Formula & Space group & System & Functional & Remark & Surface energy [J/m2] \\
\hline
(010)-oriented Mg4KP3 surface & Cmcm, orthorhombic & - & DFT (r2SCAN) & - & 0.52 \\
Cs2Cd6S7 & P-421m & (210) surface & r2SCAN+rVV10 & - & 0.52 \\
SrAl3 & Cmcm & (001) surface & DFT (r2SCAN) & - & 0.93 \\
(001)-oriented Sn2NaI4Br surface & Cmcm, orthorhombic & - & DFT (r2SCAN) & - & 0.09 \\
(11-1)-oriented Bi6Sn9OSe2 surface & Cm, monoclinic & - & DFT (r2SCAN) & perhaps lowered by a distortion & 0.38 \\
Li6TlSn8Br24 & C2 & (20-1) surface & DFT (r2SCAN) & perhaps lowered by a distortion & 0.11 \\
(100)-oriented Be3TeSe2 surface & Imm2, orthorhombic & - & r2SCAN+rVV10 & - & 0.61 \\
(111)-oriented LaCaGe3 surface & Fddd, orthorhombic & - & DFT (r2SCAN) & - & 0.75 \\